GGA-PBEsol gives a (010)-oriented surface of monoclinic PtPdSe4 [P21/c, no. 14] (11.6-Å-thick slab) a ⟨d_NN⟩ of 2.403 Å, a slab thickness d between the centres of the outermost atoms of 9.429 Å and a minimum atomic pair distance r_min of 2.355 Å.